DFT results

1. SiH2(NHtBu)2 adsorbed on a free monolayer of h-BN, 0.74 intact molecules per nm²: rev-vdW-DF2//r2SCAN+rVV10 (remark: not checked against measurements) electronic adsorption energy ΔE_ads, exothermic negative -0.61 eV
2. amorphous Si3N4 with 4.3 NH2 and 4.3 NH per nm², etch step (*N)3SiF + HF(g) + NH3(g) → (*N)2SiF2 + *NH + NH3(g) (HF breaking the Si-N back bond, with NH3 as the proton's relay), at the Si that starts bonded to F at 1.60, N at 1.73, N at 1.76 and N at 1.78 Å, whose 1.73 Å bond breaks, 1.16 nm² cell: r2SCAN+rVV10 (remark: one patch of a glass that a learned potential made; one site of one small amorphous model; the surface is metastable, as it has a lower form) highest occupied orbital energy of the initial slab on the absolute vacuum scale -4.91 eV, pre-reaction lowest unoccupied energy level of the slab with respect to vacuum -1.03 eV
3. free pair of neutral sulfur atoms, lowest-lying state found, unrestricted orbitals: scalar-relativistic r2SCAN ⟨S²⟩ value at R = 1.6 Å 2.01, ⟨S²⟩ value at R = 1.8 Å 2.01
4. amorphous In-Ga-Zn-O (In:Ga:Zn = 3:1:2), O atom (neighbours Ga at 1.82 Å (which has 4 O), Zn at 1.92 Å (4 O), Zn at 1.94 Å (3 O); 3.19 Å from the defect) at interstitial H (charge -1; as H on metal; nearest metals Zn at 1.6 Å, In at 2.1 Å, Zn at 2.6 Å, Zn at 2.7 Å and Zn at 3.1 Å): HSE06 ΔSCF on r2SCAN geometries (remark: not checked against measurements; a learned potential made the glass; usually not the lowest form at this charge; without the cell's charged background, about 0.2 eV higher per unit of positive charge) O 1s BE shift vs. mean O BE of the defect-free film 0.03 eV